a-In2O3, In atom (neighbours O at 2.16, 2.20, 2.20, 2.20 and 2.21 Å; H at 1.90 Å; nearest metal In at 3.10 Å; 1.9 Å from the defect) at an O vacancy holding one H (charge +1; as H on metal; the missing O was bonded to 4 In; nearest metals In at 2.0 Å, In at 2.1 Å, In at 2.2 Å, In at 2.9 Å and In at 3.5 Å)
functional: DFT (r2SCAN)
remark: such values missed their lab check, which had only other elements; a learned potential made the glass
¹¹⁵In quadrupolar coupling constant C_Q: 88 MHz
asymmetry ηQ of the quadrupole coupling tensor: 0.36

ferroelectric orthorhombic HfO2, hafnium-site titanium, charge +2, spin 1, about C1 symmetry, nucleus: O with 1 Ti at 1.91 Å and 2 Hf at 2.23 to 2.54 Å, 2.78 Å from the atom with the most spin
functional: hybrid DFT (HSE06)
remark: a lower, rearranged state exists; the electron may be partly the host's own
¹⁷O HFC principal value Aii (lowest in magnitude): 11.9 MHz
¹⁷O principal hyperfine coupling constant (middle by magnitude): 12.6 MHz
¹⁷O principal hyperfine coupling constant (largest in magnitude): -102 MHz
core correction A1c to the ¹⁷O Fermi-contact hyperfine coupling: 33.5 MHz

BN [F-43m, No. 216], hydrogen interstitial, total magnetic moment 1 μB for q = 0 and 0 μB for q = -1, metastable configuration at q = -1
functional: DFT (r2SCAN)
remark: such values missed their lab check
emission linewidth at 0 K for hole capture by the -1 charge state: 0.78 eV

bulk InSb (F-43m) in which 3.12% of the indium sites are occupied by germanium (impurity density 4.5×10²⁰ cm⁻³), without spin-orbit coupling, r2SCAN+rVV10 cell size and shape kept as before doping, periodically spaced neutral dopants
functional: TASK on r²SCAN geometries
remark: not checked against measurements
n/ND: 1

W [Im-3m, No. 229], ordered alloy formed by replacing 1 out of every 16 W atoms with Al, neutral W15Al supercell, space group Pm-3m, uniaxial tension along [100], transverse stresses relaxed
functional: DFT (r2SCAN)
lateral strain in the [010] direction at 15% elongation: -4.6 %
lateral strain in the [010] direction at 17.5% elongation: -5.6 %

4H-SiC [P63mc], Re on C's site, 4H polytype, quasi-cubic (k) C site, charge +3, Re relaxed off the site
functional: DFT (r2SCAN)
off-centre shift of rhenium relative to the lattice site: 0.96 Å

atomic N adsorbate on the Ti5Si3 (0001) facet terminated by both Si and Ti, nitrogen in the energetically favored site, area density 2.1 nm⁻²
functional: BEEF-vdW on rescaled rev-vdW-DF2 geometries
remark: the same calculation in rev-vdW-DF2 missed its lab check on pure metals
binding energy of N to the surface with respect to gaseous NH3 minus 3/2 H2 (negative when exothermic): -1.51 eV

C at the Σ19 (331)[1-10] symmetric tilt grain boundary in fcc Cu, interstitial, 0.9 solute atoms per nm²
functional: r²SCAN + Landauer transport
remark: this method missed its lab check on pure metals' clean boundaries; may not be converged
impurity-induced excess boundary resistance (resistance × area): 0.048 fΩ m²
RA product: 0.303 fΩ m²
electron reflection coefficient R (mean): 25.9 %
areal Landauer conductance: 0.8563 ×10¹⁵ S/m²